At the DFT-r2SCAN level, a neutral missing Pt atom (VPt) in PtFe3 in Pm-3n, no. 223 (32-atom supercell) shows a D(E) averaged from about 0.4 eV below to about 0.4 eV above EF of 0.606 states/eV per atom, a DOS spin polarization near EF of -55.48 %, a total magnetic moment per cell of 73.48 μ_B and a largest on-site spin moment of 3.077 μ_B.
According to DFT-HSE06, a Ru dopant on an Ir site (RuIr) (site 2 of 3) in Ir5La2B4 in Fmmm, no. 69 (1 in every 15 substituted) has a D(E) averaged from about 0.4 eV below to about 0.4 eV above EF of 0.184 states/eV per atom.